Calculated properties

At the PET-OMAD-S (machine-learned potential) level, the Ba2SrGa(110) surface in P4/mmm (d_slab = 8.7 Å) shows a surface energy γ of 0.32 J/m^2.

At the HSE06 level, the Y2NO(10-10) surface in R-3m (d_slab = 9.8 Å) (remark: doubtful: it includes the strain energy of another functional's geometry) shows a surface energy γ of 1.73 J/m^2.

At the r2SCAN+SOC level, the ZrNH(110) surface in F-43m (d_slab = 5.3 Å) (remark: doubtful: it includes the strain energy of another functional's geometry) shows a surface energy γ of 1.53 J/m^2.

At the vdW-DF3-opt2 level, the NbPd4(100) surface in I4/m (d_slab = 15.6 Å) (remark: doubtful: it includes the strain energy of another functional's geometry) shows a surface energy γ of 2.30 J/m^2.

According to r2SCAN, the NbCoCuIn(110) surface in F-43m (d_slab = 8.7 Å) has a surface energy γ of 1.79 J/m^2.

At the rev-vdW-DF2 level, the Ag5Al(10-10) surface in P-3m1 (d_slab = 10.0 Å) (remark: doubtful: it includes the strain energy of another functional's geometry) shows a surface energy γ of 1.09 J/m^2.

According to r2SCAN+rVV10, the La2FeSnO6(11-20) surface in R-3 (d_slab = 5.8 Å) (remark: not the ground state; doubtful: it includes the strain energy of another functional's geometry) has a surface energy γ of 1.16 J/m^2.

According to r2SCAN, the (11-20) surface of kotulskite (PdTe) in P63/mmc (8.3 Å film) has a surface energy γ of 0.50 J/m^2.

At the PET-MAD-S 1.6 (machine-learned potential) level, the Ta6Ru7(10-11) surface in R-3m (d_slab = 4.4 Å) shows a surface energy γ of 2.91 J/m^2.

At the HSE06 level, the γ′-Ni3Al(311) surface (d_slab = 5.3 Å) (remark: doubtful: it includes the strain energy of another functional's geometry) shows a surface energy γ of 2.17 J/m^2.

At the r2SCAN level, the SrPtAs(100) surface in I4_1md (d_slab = 12.8 Å) shows a surface energy γ of 0.99 J/m^2.

According to r2SCAN, the Mg3Ir2RhIn3(10-10) surface in P-62m (d_slab = 19.9 Å) has a surface energy γ of 1.36 J/m^2.

At the vdW-DF3-opt2 level, the (11-20) surface of GaAl4AsSb4 in R3m (4.3 Å film) (remark: doubtful: it includes the strain energy of another functional's geometry) shows a surface energy γ of 0.57 J/m^2.

At the PBEsol level, the Ta4FeRh(101) surface in P4/mcc (d_slab = 3.9 Å) shows a surface energy γ of 2.84 J/m^2.

At the HSE06 level, the La2GaAl5(010) surface in Amm2 (d_slab = 9.9 Å) (remark: doubtful: it includes the strain energy of another functional's geometry) shows a surface energy γ of 1.21 J/m^2.

At the MEAM (force field) level, the VNi(110) surface in P4/nmm (d_slab = 10.4 Å) shows a surface energy γ of 2.05 J/m^2.